{"compound": "Pt₂TeS₃", "space_group": "P3̄m1", "method": "rVV10", "E_f [eV atom⁻¹]": -0.41}
{"compound": "Hf₄TiSnS₁₂", "space_group": "P1̄", "method": "vdW-DF-cx", "E_f [eV atom⁻¹]": -1.61}
{"compound": "NbMoCo2Si2", "space_group": "Pmn21", "method": "PBE", "E_f [eV atom⁻¹]": -0.62}
{"compound": "In2AlGaS6", "space_group": "R3", "method": "PBE", "E_f [eV atom⁻¹]": -0.64}
{"compound": "Ru₃TiAl₂", "space_group": "P3̄m1", "method": "WC", "remark": "doubtful: it includes the strain energy of another functional's geometry", "E_f [eV atom⁻¹]": -0.72}
{"compound": "Co3Al2Fe", "space_group": "P-3m1", "method": "PET-OMat-S (machine-learned potential)", "E_f [eV atom⁻¹]": -0.43}
{"compound": "MoReS₄", "space_group": "Pm", "method": "PBE+D3(BJ)", "E_f [eV atom⁻¹]": -0.71}
{"compound": "Bi₂Sb₂Se₃Te₃", "space_group": "Cm", "system": "2D sheet, 1L", "method": "vdW-DF-C09", "remark": "doubtful: it includes the strain energy of another functional's geometry", "E_f [eV atom⁻¹]": -0.16}
{"compound": "1T-nickel ditelluride", "space_group": "P3̄m1", "method": "SevenNet-0 (machine-learned potential)", "E_f [eV atom⁻¹]": -0.25, "measured": "formation enthalpy = -21 kcal/mol (298 K)"}
{"compound": "Al₆AsP₂Sb₃", "space_group": "P31m", "method": "LDA", "remark": "doubtful: it includes the strain energy of another functional's geometry", "E_f [eV atom⁻¹]": -0.28}
{"compound": "Na₅Li₃O₄", "space_group": "P4̄3m", "method": "MACE-MPA-0 (machine-learned potential)", "E_f [eV atom⁻¹]": -1.42}
{"compound": "Cs6KRbBr4I4", "space_group": "C2/m", "method": "PBE", "remark": "doubtful: it includes the strain energy of another functional's geometry", "E_f [eV atom⁻¹]": -1.73}
{"compound": "Ba₆N₂AsP", "space_group": "Fm3̄m", "method": "WC", "E_f [eV atom⁻¹]": -0.74}
{"compound": "C3Si5", "space_group": "R3m", "method": "WC", "remark": "doubtful: it includes the strain energy of another functional's geometry", "E_f [eV atom⁻¹]": 0.20}
{"compound": "TiV2H4", "space_group": "I41/a", "method": "LAK", "remark": "doubtful: it includes the strain energy of another functional's geometry", "E_f [eV atom⁻¹]": -0.28}
{"compound": "Pd4Ni2SnGe2", "space_group": "Pm", "method": "r2SCAN", "E_f [eV atom⁻¹]": -0.42}